Computed values

## cubic PtGaGe in F-43m
WC results
computed bandgap: 0.00 eV